DFT results

We ran DFT-PBE on Ge_N in In₄NPAs₂ (#1) (1 in 4) and found that its substitution energy is -0.50 eV.